{"compound": "W3Au", "space_group": "Pm-3n", "method": "PET-OMAD-S (machine-learned potential)", "formation energy [eV/atom]": 0.31}
{"compound": "In4TeS", "space_group": "Amm2", "method": "GGA-PBEsol", "volume [Å³ per atom]": 27.1}
{"compound": "LiLuPdGe", "space_group": "F-43m", "method": "HSE06 hybrid DFT", "direction-averaged hole mass mh (harmonic mean) [m_0]": 0.178}
{"compound": "YTaN2", "space_group": "P6_3/mmc", "method": "DFT-LDA", "density of states N(E) averaged over approximately EF ± 0.4 eV [states/eV per atom]": 0.053}
{"compound": "HfZrAg2Sn4", "space_group": "P4mm", "method": "GGA-PBEsol", "formation energy [eV/atom]": -0.33}
{"compound": "HfZrB4", "space_group": "P6/mmm", "system": "1 + 1 superlattice", "method": "PET-OMat-S (machine-learned potential)", "C44 [GPa]": 253.5, "polycrystalline Poisson's ratio ν (Hill average)": 0.127, "polycrystalline P-wave velocity [km s⁻¹]": 7.957, "aggregate shear-wave velocity VS [km s⁻¹]": 5.199, "θD^el [K]": 784.3}
{"compound": "Li4CaPbP2H2", "space_group": "C2/m", "system": "m/n superlattice, m = 2, n = 2", "method": "SevenNet-0 (machine-learned potential)", "volume [Å³ per atom]": 15.8}
{"compound": "TaRu", "space_group": "P4/nmm", "method": "vdW-DF3-opt2", "computed band gap Eg [eV]": 0.00}
{"compound": "CrTi2HfC2N2", "space_group": "Cm", "system": "2 + 2 superlattice", "method": "MACE-MPA-0 (machine-learned potential)", "volume [Å³ per atom]": 10.0}
{"compound": "Hf2CdC", "space_group": "Cmcm", "method": "PET-OMat-S (machine-learned potential)", "G_VRH [GPa]": 77.66, "Hill Young's modulus EH [GPa]": 191.4, "highest Γ-point phonon frequency of the simulation cell [1/cm]": 607.0, "polycrystalline Poisson's ratio ν (Hill average)": 0.232, "polycrystalline P-wave velocity [km s⁻¹]": 4.371, "aggregate shear-wave velocity VS [km s⁻¹]": 2.581}
{"compound": "HfZrNi2Au2Al2", "space_group": "P3m1", "system": "m/n superlattice, m = 1, n = 1", "method": "PET-OMat-S (machine-learned potential)", "volume [Å³ per atom]": 16.6}
{"compound": "VW3", "space_group": "Immm", "method": "SevenNet-0 (machine-learned potential)", "volume [Å³ per atom]": 15.6}
{"compound": "LuOBr", "system": "atomically thin sheet", "method": "DFT-LDA", "computed band gap Eg [eV]": 3.63}
{"compound": "Fe4Co2MnNi", "space_group": "Pmmm", "system": "m/n superlattice, m = 1, n = 1", "method": "GGA-PBEsol", "remark": "doubtful", "theoretical density [g/cc]": 8.912, "nearest-neighbor distance averaged over all atoms [Å]": 2.455, "a-axis length [Å]": 2.460, "lattice parameter b [Å]": 3.486, "unit-cell parameter c [Å]": 9.884, "average distance between Ni and its 12 nearest neighbours [Å]": 2.475}
{"compound": "β-cristobalite-type GeO2", "space_group": "I-42d", "method": "LAK", "remark": "doubtful", "direction-averaged hole mass mh (harmonic mean) [m_0]": 3.066}
{"compound": "HfTiAg2", "space_group": "Pmm2", "system": "3 + 3 superlattice", "method": "DFT-LDA", "computed band gap Eg [eV]": 0.00}
{"compound": "CdHgAs2P2", "space_group": "C222", "system": "m/n superlattice, m = 2, n = 2", "method": "r2SCAN meta-GGA", "average distance between P and its 4 nearest neighbours [Å]": 2.464}
{"compound": "Lu3InC", "space_group": "Pm-3m", "method": "GGA-PBEsol", "volume [Å³ per atom]": 21.0}
{"compound": "PtPdCo3", "space_group": "Imm2", "method": "r2SCAN meta-GGA", "total magnetic moment per atom [Bohr magnetons per atom]": 1.28}
{"compound": "Hg2SnGeAs2P2", "space_group": "P-4", "system": "m/n superlattice, m = 2, n = 2", "method": "SG4", "formation energy [eV/atom]": 0.05}
{"compound": "Hf3N", "space_group": "R-3c", "method": "SCAN+rVV10", "density of states N(E) averaged over approximately EF ± 0.4 eV [states/eV per atom]": 0.629}
{"compound": "kotulskite (PdTe)", "space_group": "P63/mmc", "method": "GGA-PBEsol", "formation energy [eV/atom]": -0.38, "observed": "formation enthalpy = -9 kcal/mol (298 K)"}
{"compound": "La2Ni2Sn2SiGe", "space_group": "Amm2", "system": "m/n superlattice, m = 1, n = 1", "method": "OFR2", "computed band gap Eg [eV]": 0.00}
{"compound": "Sc3Zr", "space_group": "P2_1/m", "method": "r2SCAN meta-GGA", "average distance between Zr and its 12 nearest neighbours [Å]": 3.238}